Computed values

rVV10 predicts that Sn$_2$VS$_2$Se$_4$ (Cm) has a formation energy of -0.4 eV atom⁻¹. OFR2 gives Zn$_4$Pt$_4$Rh$_3$IrSc$_4$ (P$\bar{4}$3m) (remark: doubtful: it includes the strain energy of another functional's geometry) a formation energy of -0.8 eV atom⁻¹. TM predicts that Y$_4$Ba$_2$Se$_3$S$_3$ (C2/m) (remark: doubtful: it includes the strain energy of another functional's geometry) has a formation energy of -2.1 eV atom⁻¹. PET-OMat-S (machine-learned potential) gives ordered Mo$_{0.5}$W$_{0.5}$Pd$_2$ (Pmmn) a formation energy of -0.1 eV atom⁻¹. HSE gives the barium strontium indium phosphide BaSr$_3$In$_4$P$_4$ (I4mm) a formation energy of -0.8 eV atom⁻¹. PET-OMat-S (machine-learned potential) gives Cd$_6$S$_5$Se (Cm) a formation energy of -0.6 eV atom⁻¹. r2SCAN+rVV10+SOC gives intermetallic PdAu$_7$ (Fm$\bar{3}$m) a formation energy of -0.1 eV atom⁻¹. GGA-PBEsol gives Ru$_2$Mn$_2$ScLuSi$_4$ (C222) a formation energy of -0.7 eV atom⁻¹. r2SCAN+SOC gives the silver mercury bromide Ag$_2$HgBr$_4$ (I$\bar{4}$) a formation energy of -0.6 eV atom⁻¹. r²SCAN predicts that the hafnium tantalum carbide Hf$_4$Ta$_3$C$_7$ (C2/m) has a formation energy of -1.0 eV atom⁻¹. r²SCAN gives Mn4CoTe6 (R-3) (remark: doubtful) a formation energy of -0.4 eV atom⁻¹. mBEEF predicts that the strontium ruthenium osmium oxide SrRuOsO$_6$ (P312) (remark: doubtful: it includes the strain energy of another functional's geometry) has a formation energy of -1.6 eV atom⁻¹.